Computed values

diamond cubic Si [Fd-3m], Ag on Si's site, charge -1, spin 1, about C3v symmetry, nucleus: Si with 4 Si at 2.35 to 2.36 Å, 6.02 Å from the atom with the most spin, mean of 3 alike by HSE06 (remark: the ground state is unsure; the isotropic part lacks core polarization) → ²⁹Si A-tensor principal component of least magnitude -6.02 MHz, middle principal silicon-29 HFC value by magnitude -6.19 MHz, ²⁹Si HF tensor principal value A_ii (largest in magnitude) -10.2 MHz
4H-carborundum, As_Si-V_Si, 4H polytype, charge -1, spin 1, on the quasi-cubic site of Si and the quasi-cubic site of Si, about C1 symmetry, nucleus: Si with 4 C at 1.84 to 1.90 Å, 1.84 Å from the atom with the most spin by HSE06 (remark: the isotropic part lacks core polarization) → ²⁹Si A-tensor principal component of least magnitude 13.5 MHz, middle principal silicon-29 HFC value by magnitude 15.0 MHz, ²⁹Si HF tensor principal value A_ii (largest in magnitude) 16.0 MHz